Computed values

We ran ωB97M-V/SMD//B3LYP-D4 on hydrolysis of the B-O bond in B(OH)$_{2}$-OSi(OH)$_{3}$ (a borosilicate glass cluster model) by water in aqueous solution (in neat water with 6 additional explicit waters, associative route) (remark: this method missed its lab check) and found that its relative Gibbs energy of the post-reaction complex (25 °C, separated reactants as zero) is 9.7 kJ mol⁻¹.

When Ge–Si bond oxidation by aqueous H$_{2}$O$_{2}$/HF in the Ge(SiH$_{3}$)$_{2}$(OH)-SiH$_{3}$ cluster model of SiGe (nonconcerted oxidation, 3 additional explicit H₂O, 1 M preformed etchant complex) is calculated with ωB97M-V/C-PCM//B3LYP-D4 (remark: this method missed its lab check), the relative Gibbs energy of the post-reaction complex (25 °C, separated reactants as zero) is -432.5 kJ mol⁻¹.

We ran LC-ωPBE-D3(BJ)/SMD//B3LYP-D4 on Ge–O bond cleavage in GeH$_{3}$-OH by F⁻ in aqueous solution (plus 3 explicit H2O, etchant conc. 1 M, proceeding associatively) (remark: this method missed its lab check) and found that its relative Gibbs energy of the post-reaction complex (25 °C, separated reactants as zero) is 91.7 kJ mol⁻¹.

When the aqueous cleavage of the Sn-O bond of Sn(OH)3-OSn(OH)3 (a cluster model of SnO2) by HF (4 further explicit waters, etchant at 1 mol/L, a path on which the metal first binds the new group) is calculated with LC-ωPBE-D3(BJ)/SMD//B3LYP-D4 (remark: this method missed its lab check; includes the metal's uptake of water; the metal may hold too few waters; forms with a further bridge, which can be much lower, were left out), the relative Gibbs energy of the post-reaction complex (25 °C, separated reactants as zero) is -108.8 kJ mol⁻¹.

We ran LC-ωPBE-D3(BJ)/SMD//B3LYP-D4 on the aqueous-phase Ge–Ge cleavage reaction of Ge(GeH$_{3}$)(OH)$_{2}$-GeH$_{3}$ (a cluster model for Ge) with F⁻ (A-type (associative) path, +1 explicit H2O, 1 M etchant) (remark: this method missed its lab check; with so few waters the separated reactants lie too high, so the etchant seems too reactive) and found that its relative Gibbs energy of the post-reaction complex (25 °C, separated reactants as zero) is -0.8 kJ mol⁻¹.

We ran PBE0-D3(BJ)/SMD//B3LYP-D4 on the aqueous cleavage of the Si-N bond of SiF3-N(SiH3)2 (a cluster model of silicon nitride) by H2O2 (keeping its O-O bond) (3 further explicit waters, etchant at 1 mol/L, associative path) (remark: this method missed its lab check) and found that its relative Gibbs energy of the post-reaction complex (25 °C, separated reactants as zero) is 3.8 kJ mol⁻¹.

When Si–Ge bond oxidation by aqueous H$_{2}$O$_{2}$/HF in the SiH(OH)$_{2}$-GeH$_{3}$ cluster model of SiGe (nonconcerted oxidation, 3 additional explicit H₂O, 1 M preformed etchant complex) is calculated with ωB97M-V/SMD//B3LYP-D4 (remark: this method missed its lab check), the relative Gibbs energy of the post-reaction complex (25 °C, separated reactants as zero) is -467.2 kJ mol⁻¹.

We ran PBE0-D3(BJ)/SMD//B3LYP-D4 on the aqueous cleavage of the Si-Ge bond of SiH2(GeH3)-GeH3 (a cluster model of SiGe) by HF2⁻ (4 further explicit waters, etchant at 1 mol/L, associative path) (remark: this method missed its lab check) and found that its relative Gibbs energy of the post-reaction complex (25 °C, separated reactants as zero) is -26.2 kJ mol⁻¹.

When the aqueous cleavage of the Si-Si bond of SiH3-SiH3 (a cluster model of silicon) by F⁻ (4 further explicit waters, etchant at 1 mol/L, associative path) is calculated with PBE0-D3(BJ)/SMD//B3LYP-D4 (remark: this method missed its lab check), the relative Gibbs energy of the post-reaction complex (25 °C, separated reactants as zero) is -18.7 kJ mol⁻¹.

When H$_{3}$PO$_{4}$-mediated Si–O bond scission in the SiO$_{2}$ model cluster Si(OSiH$_{3}$)(OH)$_{2}$-OSiH$_{3}$ in water (A-type (associative) path, +1 explicit H2O, 1 M etchant) is calculated with ωB97M-V/C-PCM//B3LYP-D4 (remark: this method missed its lab check), the relative Gibbs energy of the post-reaction complex (25 °C, separated reactants as zero) is 33.2 kJ mol⁻¹.

We ran r²SCAN-D4/SMD//B3LYP-D4 on HF-mediated In–P bond scission in the InP model cluster In(OH)$_{2}$(H$_{2}$O)-PH$_{2}$ in water (3 additional explicit water molecules, 1 M etchant, pathway in which the metal first binds the incoming group) (remark: this method missed its lab check; includes the metal's uptake of water; the metal may hold too few waters) and found that its relative Gibbs energy of the post-reaction complex (25 °C, separated reactants as zero) is -4.9 kJ mol⁻¹.

When acid hydrolysis of the Si–O bond in the SiO$_{2}$ cluster model SiF$_{3}$-OSiH$_{3}$ by aqueous H$_{3}$O⁺ (plus 4 explicit H2O, etchant conc. 1 M, proceeding associatively) is calculated with PBE0-D3(BJ)/SMD//B3LYP-D4 (remark: this method missed its lab check; probably too high, as the hydronium must stay beside the bond), the relative Gibbs energy of the post-reaction complex (25 °C, separated reactants as zero) is 41.8 kJ mol⁻¹.

When aqueous OH⁻ attack on the Si-H bond of the H-rich nitride or polysilazane model cluster SiH(NH$_{2}$)$_{2}$-H (plus 3 explicit H2O, etchant conc. 1 M, proceeding associatively) is calculated with LC-ωPBE-D3(BJ)/SMD//B3LYP-D4 (remark: this method missed its lab check), the relative Gibbs energy of the post-reaction complex (25 °C, separated reactants as zero) is -65.4 kJ mol⁻¹.

When the aqueous cleavage of the Zr-O bond of Zr(OH)3-OZr(OH)3 (a cluster model of ZrO2) by HF2⁻ (3 further explicit waters, etchant at 1 mol/L, a path on which the metal first binds the new group) is calculated with ωB97M-V/SMD//B3LYP-D4 (remark: this method missed its lab check; includes the metal's uptake of water; the metal may hold too few waters; forms with a further bridge, which can be much lower, were left out), the relative Gibbs energy of the post-reaction complex (25 °C, separated reactants as zero) is -136.6 kJ mol⁻¹.

We ran r²SCAN-D4/SMD//B3LYP-D4 on the Ge–Ge bond-breaking reaction of NH$_{4}$⁺/HF$_{2}$⁻ with Ge(OH)$_{3}$-GeH$_{3}$, a cluster model for germanium, in water (microsolvated by 3 additional H2O, c(preassociated etchant) = 1 mol/L, associative path) (remark: this method missed its lab check) and found that its relative Gibbs energy of the post-reaction complex (25 °C, separated reactants as zero) is -11.0 kJ mol⁻¹.

When the aqueous cleavage of the Si-H bond of Si(OSiH3)(SiH3)2-H (a cluster model of silicon's native oxide) by HF with H3O⁺ (3 further explicit waters, etchant at 1 mol/L, its parts already together, associative path) is calculated with ωB97M-V/SMD//B3LYP-D4 (remark: this method missed its lab check), the relative Gibbs energy of the post-reaction complex (25 °C, separated reactants as zero) is -63.6 kJ mol⁻¹.

When the aqueous cleavage of the Si-Ge bond of Si(OH)2-Ge on an edge of a ten-atom cage cut from silicon and capped with H, as on a (100) face, with Si elsewhere (a cluster model of SiGe) by water (in neat water with 3 additional explicit waters, associative route) is calculated with PBE0-D3(BJ)/SMD//B3LYP-D4 (remark: this method missed its lab check), the relative Gibbs energy of the post-reaction complex (25 °C, separated reactants as zero) is -37.7 kJ mol⁻¹.

When Si–N bond cleavage by F⁻ in the silicon nitride cluster model Si(NH$_{2}$)$_{3}$-NH$_{2}$ in aqueous solution (plus 2 explicit H2O, etchant conc. 1 M, proceeding associatively) is calculated with DLPNO-CCSD(T)/CBS//B3LYP-D4 plus ωB97M-V/SMD solvation (remark: this method missed its lab check), the relative Gibbs energy of the post-reaction complex (25 °C, separated reactants as zero) is -6.3 kJ mol⁻¹.

We ran PBE0-D3(BJ)/SMD//B3LYP-D4 on the aqueous cleavage of the In-O bond of [In(OH)3-OSi(OH)3]⁻ (a cluster model of a silicate of In) by OH⁻ (3 further explicit waters, etchant at 1 mol/L, hydrolysis) (remark: this method missed its lab check; continuum solvation is poor at so high a charge; includes the metal's uptake of water; the metal may hold too few waters; forms with a further bridge, which can be much lower, were left out) and found that its relative Gibbs energy of the post-reaction complex (25 °C, separated reactants as zero) is 11.2 kJ mol⁻¹.

When the aqueous cleavage of the Si-N bond of Si(OSiH3)(NH2)2-NHSiH3 (a cluster model of silicon oxynitride) by F⁻ with NH4⁺ (3 further explicit waters, etchant at 1 mol/L, its parts already together, associative path) is calculated with ωB97M-V/SMD//B3LYP-D4 (remark: this method missed its lab check), the relative Gibbs energy of the post-reaction complex (25 °C, separated reactants as zero) is -41.2 kJ mol⁻¹.

When H$_{3}$PO$_{4}$-mediated Ta–O bond scission in the Ta$_{2}$O$_{5}$ model cluster TaO(OH)$_{2}$-OTaO(OH)$_{2}$ in water (2 additional explicit water molecules, 1 M etchant, pathway in which the metal first binds the incoming group) is calculated with LC-ωPBE-D3(BJ)/SMD//B3LYP-D4 (remark: this method missed its lab check; includes the metal's uptake of water; the metal may hold too few waters; forms with a further bridge, which can be much lower, were left out), the relative Gibbs energy of the post-reaction complex (25 °C, separated reactants as zero) is -70.5 kJ mol⁻¹.

We ran LC-ωPBE-D3(BJ)/SMD//B3LYP-D4 on wet H$_{3}$PO$_{4}$ + H$_{3}$O⁺ etching of the Si–O bond in Si(OH)$_{2}$–O of the cyclic strained-SiO$_{2}$ model Si(OH)$_{2}$O(SiH$_{2}$O)$_{2}$, aqueous (microsolvated by 3 additional H2O, c(preassociated etchant) = 1 mol/L, associative path) (remark: this method missed its lab check) and found that its relative Gibbs energy of the post-reaction complex (25 °C, separated reactants as zero) is 12.0 kJ mol⁻¹.

We ran r²SCAN-D4/SMD//B3LYP-D4 on water-induced In–Sb bond scission in aqueous InCl$_{2}$(H$_{2}$O)-SbH$_{2}$ (a molecular model of InSb) (hydrolysis in pure water, 3 additional explicit water molecules) (remark: this method missed its lab check; includes the metal's uptake of water; the metal may hold too few waters) and found that its relative Gibbs energy of the post-reaction complex (25 °C, separated reactants as zero) is 57.7 kJ mol⁻¹.

We ran LC-ωPBE-D3(BJ)/SMD//B3LYP-D4 on the Hf-O bond of Hf(OH)$_{3}$-OTi(OH)$_{3}$ (model cluster of doped or mixed HfO$_{2}$) cleaved in water by H$_{3}$PO$_{4}$ (3 additional explicit water molecules, 1 M etchant, pathway in which the metal first binds the incoming group) (remark: this method missed its lab check; includes the metal's uptake of water; the metal may hold too few waters; forms with a further bridge, which can be much lower, were left out) and found that its relative Gibbs energy of the post-reaction complex (25 °C, separated reactants as zero) is -83.9 kJ mol⁻¹.